The reaction O-H* + Cu(hfac)(vtms) → O-Cu(vtms)* + Hhfac (first ligand exchange; vtms = vinyltrimethylsilane) on hydroxylated monoclinic HfO2(-111), with 2.3 terminal OH and 2.3 bridging OH per nm² (1.31 nm² cell) was studied in HSE06-D3(BJ)//r2SCAN+rVV10 (remark: r2SCAN+rVV10 missed its lab check on barriers; a higher saddle may lie on the way; a lower path may exist; other bonds change too; the path ends above the lowest product, and the step's own rise may be far lower), where its overall reaction barrier, maximum energy rise from any state to a subsequent state, including product desorption equals 2.61 eV.
Within rev-vdW-DF2, diffusion of subsurface F toward the Si-terminated TaSi₂(101̄2) surface (5 F adatoms per cell (4.9 nm⁻²), the most weakly bound one resurfacing from its preferred site at most 2.15 Å deep to its preferred surface site while the rest remain adsorbed) (remark: not checked against measurements; a host atom moved far off its site) is found to have an overall energy barrier without zero-point correction of 0.33 eV, a shift in activation energy due to zero-point vibrations of -0.01 eV and an attempt frequency ν0 (T = 300 °C) of 4.9e+12 s⁻¹.
The reaction GeCl3* + H* → GeCl2* + HCl(g) (elimination from an adsorbed fragment; the group's Cl leaves with the other site's H) at the two atoms of one dimer (Si-GeCl3 and Si-H) on otherwise H-passivated Si(001)-(2 × 1) surface (lateral cell size 2.36 nm²) was studied in RPBE//r2SCAN+rVV10 (remark: not checked against measurements; the path ends above the lowest product, and the step's own rise may be far lower; the path's product lies well above the lowest; the saddle may be that of another motion), where its effective barrier with desorption included (largest climb from any state to a later one along the reaction path) equals 2.51 eV.
Within r2SCAN+rVV10 on rescaled rev-vdW-DF2 geometries, outward nitrogen transport at the (101̄0)-oriented ruthenium surface (θ_N = 4.3 nm⁻² (3 atoms/cell), least-bound atom, IS: lowest minimum at depth 2.15–4.3 Å, FS: lowest subsurface minimum at depth ≤ 2.15 Å, rest of the adlayer still adsorbed) (remark: not checked against measurements) is found to have an overall energy barrier without zero-point correction of 1.36 eV.
Within ωB97M-V//r2SCAN+rVV10, the ligand transfer F* + AlH(CH3)2 → H* + AlF(CH3)2, which hands H to a top Zr atom (originally bonded to 5 F and 3 O) on fluorinated monoclinic ZrO2(-111), with 18.0 F per nm² (1.33 nm² cell) (remark: r2SCAN+rVV10 missed its lab check on barriers; a higher saddle may lie on the way; a lower path may exist; the product has a lower form; the saddle may be that of another motion; the starting site has a lower form; the surface is metastable, as it has a lower form) is found to have an overall activation energy with desorption included, taken as the largest climb from any state to a later one of 2.51 eV.
Within ωB97M-V//r2SCAN+rVV10 with a CCSD(T) cluster correction, the etch step (*O)3SiF + HF(g) + NH3(g) → (*O)2SiF2 + *OH + NH3(g) (HF breaking the Si-O back bond, with NH3 as the proton's relay) on amorphous SiO₂ surface with an OH density of 4.1 nm⁻² (starting geometry around one Si atom: Si-F bond of 1.59 Å, Si-O bonds of 1.60, 1.63 and 1.63 Å, in a cell of 1.45 nm²) (remark: r2SCAN+rVV10 missed its lab check on barriers; a better way to the gas may need less; one patch of a glass that a learned potential made; one site of one small amorphous model; the reference surface relaxed to a lower form; the surface is metastable, as it has a lower form) is found to have an overall activation energy with desorption included, taken as the largest climb from any state to a later one of 0.68 eV.
Within HSE06-D3(BJ)//r2SCAN+rVV10 with a CCSD(T) cluster correction, the etch step (*N)2(*NH)SiH + HF(g) + NH3(g) → (*N)(*NH)SiHF + *NH + NH3(g) (HF breaking the Si-N back bond (to *N), with NH3 as the proton's relay) on β-Si₃N₄(0001) with surface Si-H and NH densities of 6.0 and 6.0 nm⁻² (1.50 nm² slab model) (remark: r2SCAN+rVV10 missed its lab check on barriers; a better way to the gas may need less) is found to have an effective barrier (largest energy rise from an earlier to a later state along the pathway, including desorption) of 1.22 eV.
The reaction O-H* + Ni(iPr-amd)2 → O-Ni(iPr-amd)* + HiPr-amd (first ligand exchange; iPr-amd = N,N'-diisopropylacetamidinato) on hydroxylated α-Al₂O₃(0001) surface (15.3 bridging OH nm⁻²) (lateral cell area of 1.37 nm²) was studied in r2SCAN+rVV10 (remark: this method missed its lab check on barriers; a higher saddle may lie on the way; a spin crossing wasn't calculated; the path ends above the lowest product, and the step's own rise may be far lower), where its overall reaction barrier, maximum energy rise from any state to a subsequent state, including product desorption equals 1.33 eV.
The ligand transfer F* + Sn(acac)2 → acac* + SnF(acac), which hands acac to a top Mg atom (originally bonded to 5 F) on MgF₂ (110) surface (A = 1.58 nm² per surface cell) was studied in ωB97M-V//r2SCAN+rVV10 (remark: r2SCAN+rVV10 missed its lab check on barriers; a lower path may exist; a more strongly bound state lies off this path; the saddle may be that of another motion), where its overall activation energy with desorption included, taken as the largest climb from any state to a later one equals 1.26 eV.
diffusion of B toward the bulk at the stepped Rh(211) surface (B coverage 1.4 atoms/nm², from the most stable surface site to the most stable subsurface site up to 2.15 Å deep) was studied in BEEF-vdW on rescaled rev-vdW-DF2 geometries (remark: not checked against measurements), where its overall energy barrier without zero-point correction equals 0.91 eV.
Within HSE06-D3(BJ)//r2SCAN+rVV10, the reaction O-WCl4* + H2O → O-WCl3(OH)* + HCl (co-reactant's ligand exchange; following O-H* + WCl5 → O-WCl4* + HCl; the grafted W is bonded to one O and one OH of the surface) on amorphous InGaZnO₄ surface with an OH density of 6.9 nm⁻² (lateral cell area of 1.16 nm²) (remark: r2SCAN+rVV10 missed its lab check on barriers; a higher saddle may lie on the way; a lower path may exist; charge probably enters the slab's conduction band, so it's sensitive to the k-mesh and method; its electronic state is in doubt; one patch of a glass that a learned potential made; other bonds change too; the barrier may be largely the molecule's release from another site; the reference surface relaxed to a lower form; the starting fragment isn't quite the equation's) is found to have an overall reaction barrier, maximum energy rise from any state to a subsequent state, including product desorption of 1.80 eV.
Within RPBE on rescaled rev-vdW-DF2 geometries, outward nitrogen transport at the (110)-oriented copper surface (nitrogen at 1.8 atoms/nm², resurfacing from the most favorable site at most 2.15 Å deep to the most favorable surface site) (remark: the same calculation in rev-vdW-DF2 missed its lab check; a host atom moved far off its site) is found to have an overall energy barrier without zero-point correction of 0.05 eV.
outward N diffusion at the (111) facet of ferromagnetic Ni (θ_N = 4.2 nm⁻² (2 atoms/cell), least-bound atom, IS: lowest minimum at depth 2.15–4.3 Å, FS: lowest subsurface minimum at depth ≤ 2.15 Å, rest of the adlayer still adsorbed) was studied in r2SCAN+rVV10 on rescaled rev-vdW-DF2 geometries (remark: not checked against measurements), where its overall energy barrier without zero-point correction equals 1.79 eV.
The ligand transfer F* + BBr3 → Br* + BFBr2, which hands Br to a top Al atom (originally bonded to 4 F and 2 O) on AlOF in amorphous form (A = 1.39 nm² per surface cell) was studied in ωB97M-V//r2SCAN+rVV10 (remark: r2SCAN+rVV10 missed its lab check on barriers; a lower path may exist; includes a rearrangement after desorption; one site of one small amorphous model; the saddle may be that of another motion; the starting site has a lower form), where its overall activation energy with desorption included, taken as the largest climb from any state to a later one equals 0.89 eV.
Within RPBE//r2SCAN+rVV10, the reaction N-H* + BCl3 → N-BCl2* + HCl (first ligand exchange) on AlN(101̄0) terminated by Al–NH₂ and N–H groups (one per surface Al and N, respectively) (lateral cell size 0.93 nm²) (remark: r2SCAN+rVV10 missed its lab check on barriers; the path ends above the lowest product, and the step's own rise may be far lower) is found to have an effective barrier with desorption included (largest climb from any state to a later one along the reaction path) of 0.47 eV.
Within rev-vdW-DF2, F migration toward the interior of Ti₅Si₃ at its Si/Ti-terminated (0001) facet (θ_F = 4.2 nm⁻² (2 atoms/cell), least-bound adatom, IS: lowest on-surface minimum, FS: lowest subsurface minimum at depth ≤ 2.15 Å, rest of the adlayer still adsorbed) (remark: not checked against measurements; the saddle leads to a state with another adatom moved) is found to have an overall energy barrier without zero-point correction of 1.59 eV, a shift in activation energy due to zero-point vibrations of 0 eV and an attempt frequency ν0 (T = 300 °C) of 1.7e+12 s⁻¹.
Within RPBE on rescaled rev-vdW-DF2 geometries, outward nitrogen transport at the (100)-oriented molybdenum surface (θ_N = 5.0 nm⁻² (4 atoms/cell), least-bound atom, IS: lowest minimum at depth 2.15–4.3 Å, FS: lowest subsurface minimum at depth ≤ 2.15 Å, rest of the adlayer still adsorbed) (remark: not checked against measurements) is found to have an overall energy barrier without zero-point correction of 1.95 eV.
Within BEEF-vdW on rescaled rev-vdW-DF2 geometries, inward diffusion of C at the Si-terminated MnP-type RhSi(011) surface (axes b < a < c, 1.3 C atoms/nm², from its most stable site on the surface to that up to 2.15 Å deep) (remark: not checked against measurements; a lower route may have been missed) is found to have an overall energy barrier without zero-point correction of 1.53 eV.
Within RPBE on rescaled rev-vdW-DF2 geometries, F penetration into Ir(111) (1.7 F/nm², surface → subsurface (2.15–4.3 Å), most stable sites) (remark: not checked against measurements; the saddle leads to a state with a displaced host atom) is found to have an overall energy barrier without zero-point correction of 6.51 eV.
outdiffusion of atomic phosphorus at the aluminum/scandium-terminated Al₃Sc(111) surface (phosphorus at 1.1 atoms/nm², resurfacing from the most favorable site at most 2.15 Å deep to the most favorable surface site) was studied in r2SCAN+rVV10 on rescaled rev-vdW-DF2 geometries (remark: not checked against measurements; a host atom moved far off its site; metastable, as a structure with a displaced host atom lies over 1 eV lower; the saddle leads to a state with a displaced host atom), where its overall energy barrier without zero-point correction equals 0.18 eV.
The ligand transfer F* + BCl3 → Cl* + BFCl2, which hands Cl to a top Cd atom (originally bonded to 7 F) on CdF2(111) (1.50 nm² cell) was studied in r2SCAN+rVV10 (remark: this method missed its lab check on barriers; a barrierless path may exist; a more strongly bound state lies off this path; the saddle may be that of another motion), where its overall activation energy with desorption included, taken as the largest climb from any state to a later one equals 0.33 eV.
The ligand transfer F* + AlCl(CH3)2 → CH3* + AlFCl(CH3), which hands CH3 to a top Zn atom (originally bonded to 4 F and 1 O) on fluorinated wurtzite ZnO(10-10), with 11.9 F per nm² (1.34 nm² cell) was studied in r2SCAN+rVV10 (remark: this method missed its lab check on barriers; a higher saddle may lie on the way; a lower path may exist; a more strongly bound state lies off this path; the surface is metastable, as it has a lower form), where its overall activation energy with desorption included, taken as the largest climb from any state to a later one equals 2.01 eV.
Within r2SCAN+rVV10, the reaction O-Zr(NEtMe)3* + H2O → O-Zr(NEtMe)2(OH)* + HNEtMe (co-reactant's ligand exchange; following O-H* + Zr(NEtMe)4 → O-Zr(NEtMe)3* + HNEtMe; the grafted Zr is bonded to one O and one OH of the surface) on amorphous Ta₂O₅ surface with an OH density of 4.7 nm⁻² (lateral cell area of 1.27 nm²) (remark: this method missed its lab check on barriers; a barrierless path may exist; a higher saddle may lie on the way; a lower path may exist; one patch of a glass that a learned potential made; other bonds change too; the path ends above the lowest product, and the step's own rise may be far lower; the saddle covers only a later part of the step) is found to have an overall reaction barrier, maximum energy rise from any state to a subsequent state, including product desorption of 1.02 eV.
outdiffusion of atomic fluorine at the cobalt/silicon-terminated CoSi₂(110) surface (θ_F = 4.9 nm⁻² (4 atoms/cell), least-bound atom, IS: lowest minimum at depth 2.15–4.3 Å, FS: lowest subsurface minimum at depth ≤ 2.15 Å, rest of the adlayer still adsorbed) was studied in RPBE on rescaled rev-vdW-DF2 geometries (remark: not checked against measurements; metastable, as a structure with another adatom moved lies lower), where its overall energy barrier without zero-point correction equals 0.88 eV.